First-principles data

Within rev-vdW-DF2, H2/Ru(0001) (methylcyclopentadienyl precoverage 2.5 nm⁻²) (1.59 nm² cell) (remark: this method missed its lab check on clean surfaces; an adsorbed state may be short-lived; it may split as it lands; the clean surface's cell may differ in width) is found to have an adsorption energy difference from the bare surface (positive if weaker) of 0.17 eV.
a single Ag adatom on the Ir(110) surface was studied in DFT-PBEsol (remark: the same calculation in r2SCAN+rVV10 missed its lab check on barriers), where its Ea for hopping along the fast-diffusion direction equals 0.521 eV, its adatom migration barrier for hopping in the second most favourable direction equals 1.007 eV and its E_exch, barrier for swapping with a top-layer atom equals 1.460 eV.
A Ti–Zn defect pair (Ti_In–Zn_In) in c-In2O3 (charge +1, spin 1/2, on the In site with 6 O at a mean 2.19 Å and the In site with 6 O at a mean 2.19 Å, about C1 symmetry, nucleus: In with 6 O at 2.12 to 2.29 Å, 4.79 Å from the atom with the most spin) was studied in PBEsol on HSE06 geometries (remark: a lower, rearranged state exists; the isotropic part lacks core polarization), where its isotropic part of the ¹¹⁵In hyperfine interaction equals -60.6 MHz and its ¹¹⁵In anisotropic HF coupling A_aniso (A∥ = A_iso + 2A_aniso) equals 2.80 MHz.
Within DFT-HSE06, C on Si's site next to F on C's site in 4H-SiC in P63mc (4H polytype, charge +2, spin 1/2, on the hexagonal site of Si and the quasi-cubic site of C, about Cs symmetry, nucleus: Si with 4 C at 1.87 to 1.92 Å, 2.69 Å from the atom with the most spin, mean of 2 alike) (remark: the isotropic part lacks core polarization) is found to have a smallest-magnitude principal value of the ²⁹Si hyperfine tensor of -67.9 MHz, a median-magnitude eigenvalue of A(²⁹Si) of -69.5 MHz and a ²⁹Si principal hyperfine coupling constant of largest magnitude of -82.1 MHz.
Within r2SCAN+rVV10//rev-vdW-DF2, the reaction of Rh(acac)2* with O* to form Rh(CH3C(O)CHC(CH2)O)(acac)* and OH* on the Rh(100) surface (acac: acetylacetonate) (remark: this method puts whole depositions too far uphill) is found to have a reaction energy with each species adsorbed separately of -0.40 eV.
A substitutional Mo impurity in Si-I (charge -1, 1 unpaired electron, no free-carrier scattering, 1e20 defects/cm³) was studied in HSE06 (partly with r2SCAN force constants) + T-matrix and Boltzmann transport (remark: the same calculation in r2SCAN missed its lab check on dopants that give free carriers; leaves out scattering by the defect's spin or reorientation; from a small supercell, whose images affect the defect strongly; the force constants are rough), where its lattice thermal conductivity at 300 K with a boundary scattering length of 20 nm equals 13.0 W/mK, its lattice thermal conductivity at 300 K with a boundary scattering length of 100 nm equals 24.4 W/mK and its lattice thermal conductivity at 300 K with a boundary scattering length of 1000 nm equals 37.8 W/mK.
Within RPBE on r2SCAN geometries, Rh dissolved in iridium oxide (IrO2) in P4_2/mnm (rich limits set by the pure elements or spontaneous vacancies, ignoring other compounds) (remark: the same calculation in r2SCAN missed its lab check) is found to have a Q (V_Ir mechanism, equilibrium, Ir-rich, from the most stable site) of 6.10 eV and an O-rich equilibrium activation enthalpy of diffusion via V_Ir, with its most stable site as the zero of energy of 4.28 eV.
Within LDA on r2SCAN+rVV10 geometries, a shorted capacitor of tetragonal (P4mm) PbZr0.5Ti0.5O3 (001) between Ru(0001) electrodes (11 cation planes thick, ending in (Zr,Ti)O2, ordered alloy, hcp Ru strained to fit the film, abrupt single-domain model) (remark: not checked against measurements) is found to have an out-of-plane electric field in the film (negative when opposite to the polarization) of -1.2 MV/cm.
Within ωB97M-V//r2SCAN+rVV10, Si2Cl6 adsorbed on aminated monoclinic HfO2(001), with 3.8 bridging NH2 and 3.8 bridging OH per nm² (coverage 0.95 per nm², intact) (remark: not checked against measurements; the surface is metastable, as it has a lower form) is found to have an adsorption energy (negative if bound) of -1.87 eV.
An In atom (bonded to 5 O at 2.12 to 2.19 Å) in amorphous In-Zn-O with In:Zn = 1:1 (defect-free, quenched sample 7) was studied in r2SCAN with semicore states (remark: such values missed their lab check, which had only other elements; a learned potential made the glass), where its ¹¹⁵In NMR quadrupolar coupling parameter C_Q equals 202 MHz.
A S–H defect pair (S_O–H_i) in beta-Ga2O3 (on the O site with 3 Ga neighbours at a mean 1.91 Å, net spin 1 μB at charge +2 and 0 μB at charge +1) was studied in HISS (remark: one charge is never the lowest (negative U); the pair isn't bound at some charges; the host also self-traps holes; such values missed their lab check), where its vertical optical emission energy, defect to valence band, charge +1 before capture equals 0.23 eV and its E_opt (vertical), hole photoionization to the valence band from charge +2 equals 2.48 eV.
Within DFT-r2SCAN, a Ca–Be defect pair (Ca_Ga–Be_i) in wurtzite GaN (in its lowest form at each charge) (remark: not checked against measurements) is found to have a relaxation volume at charge +1, Fermi level at the top of the valence band of 17.1 Å³, a relaxation volume ΔV_rel of the +1 charge state, Fermi energy at the conduction band edge of 22.8 Å³, a biaxial strain coefficient of the formation energy ((001) plane, tensile strain positive) in charge state +1, Fermi energy at the valence-band maximum of -350 meV/%, a strain sensitivity of the defect formation energy under [100] uniaxial tensile stress, signed minimum over orientations (q = +1, Fermi level at VBM) of -138 meV/% and a strain coefficient of the formation energy (tension positive) for uniaxial loading along [100] with free lateral relaxation, most positive over orientations, charge +1, Fermi level at EV of -79 meV/%.
A vacancy on the Be sublattice in wurtzite BeO in P6_3mc (net spin 1 μB at charge -1 and 0 μB at charge -2) was studied in DFT-HSE06, where its generalized coordinate change ΔQ, charge states -1/-2 equals 0.86 amu^½ Å and its largest shift in atomic position between the relaxed -1 and -2 charge states equals 0.12 angstrom.
Within r2SCAN+rVV10, the reaction O-Y(C5H5)2* + O3 → O-Y(C5H5)(C5H5O3)* (oxidant's insertion; following O-H* + YCp3 → O-Y(C5H5)2* + CpH; the grafted Y is bonded to one O and one OH of the surface) on α-cristobalite SiO2(101) with single silanols (one OH per surface Si) at 4.9 per nm² (1.63 nm² cell) is found to have a QTAIM (Bader) charge of the reacting Y atom at the transition state of 2.07 e.
Within LAK on r2SCAN geometries, Ge-doped AlSb (F-43m, 5.4×10²⁰ cm⁻³, 3.12% of Sb sites substituted) (periodic array of neutral dopants, at the undoped r2SCAN+rVV10 lattice, no spin-orbit coupling) (remark: not checked against measurements) is found to have a number of valence-band holes per acceptor of 1.
Within HSE06 on r2SCAN geometries, a Zn atom (neighbours O at 1.93, 1.96 and 2.01 Å; H at 1.75 Å; nearest metal Ga at 2.94 Å; 1.75 Å from the defect) at an O vacancy holding one H (charge 0; as H on metal; the missing O was bonded to 1 Ga and 2 Zn; nearest metals Ga at 1.9 Å, Zn at 2.0 Å, Zn at 2.3 Å, In at 2.8 Å and Zn at 3.5 Å) in amorphous In-Ga-Zn oxide (In:Ga:Zn = 1:1:4) (remark: not checked against measurements; a learned potential made the glass; it may ionize in a larger cell; the isotropic part lacks core polarization; this form is never the stable one in HSE06) is found to have an isotropic ⁶⁷Zn hyperfine coupling constant of 8.5 MHz, a ⁶⁷Zn hyperfine coupling Axx (smallest-magnitude principal value) of 7.6 MHz, a ⁶⁷Zn HFC tensor principal value of intermediate magnitude of 8.1 MHz and a largest-magnitude ⁶⁷Zn A-tensor principal component of 9.9 MHz.